DFT results

Task: estimate the r2SCAN + transition-state theory with r2SCAN vibrations result for the empty Pt site on the Si-terminated I4/mmm Pt$_{2}$Si(110) surface (most stable bulk-truncated termination) (remark: this method missed its lab check on pure metals' adatoms; may not be converged with the cell's size).
Answer: log₁₀(D$_{⊥}$ / cm² s⁻¹) of the defect at 300 °C, perpendicular to [$\bar{1}$10] -12.6, log10 of the surface mass-transport diffusivity δD (cm³/s) at 100 °C across [$\bar{1}$10], stoichiometric crystal -32.5, log10 of the surface mass-transport diffusivity δD (cm³/s) at 300 °C across [$\bar{1}$10], stoichiometric crystal -24.7 and log10 of the surface mass-transport diffusivity δD (cm³/s) at 400 °C across [$\bar{1}$10], stoichiometric crystal -22.5

Q: What does r2SCAN + transition-state theory with r2SCAN vibrations give for the Si adatom on Ni/Si-terminated δ-Ni2Si(001) (ideal cut, lowest-energy termination) (remark: this method missed its lab check on pure metals' adatoms; its lowest form is Ni vacancy plus Si adatom plus Ni adatom; this ideal face wouldn't be stable in equilibrium)?
A: The log10 D$_{defect}$ (cm²/s) at 300 °C, ∥ [010] is -7.9, the base-10 logarithm of the surface mass-transport coefficient δD in cm³ s⁻¹ in the [010] direction at 100 °C, stoichiometric material is -29.6, the base-10 logarithm of the surface mass-transport coefficient δD in cm³ s⁻¹ in the [010] direction at 300 °C, stoichiometric material is -22.8 and the base-10 logarithm of the surface mass-transport coefficient δD in cm³ s⁻¹ in the [010] direction at 400 °C, stoichiometric material is -20.9.